Calculated properties

formula, symmetry, method, first-neighbor distance r(Ir–Si) [Å], first-neighbor distance r(Mg–Zn) [Å], first-neighbor distance r(Mg–Ir) [Å], first-neighbor distance r(Mg–Si) [Å]
ZnIr2Mg3Si2, P3m1, DFT (r2SCAN), 2.39, 2.72, 2.75, 2.79